crystal  system  functional  remark  oxygen insertion energy referenced to O2 at 0 K, uncorrected [eV]
a shorted capacitor of polar (Pca21) Hf0.5Zr0.5O2 (001) between W(110) electrodes  8 cation planes thick, ordered alloy, bcc W strained to fit the film, abrupt single-domain model, polarization counted from cubic fluorite, polarized from bottom to top, with one added O atom between cation planes 7 and 8 from the bottom, one per 79 Å², neutral cell  RPBE on r2SCAN+rVV10 geometries  not checked against measurements  -1.75